First-principles data

Task: estimate the r2SCAN meta-GGA result for UNa$_2$Te$_2$O$_{10}$ [C2/m] (absolute temperature 300 K).
Answer: heat-carrier mean free path (median) 9.7 nm, median heat-carrier speed 2.5 km s⁻¹ and median τ$_{ph}$ (heat carriers) 4.5 ps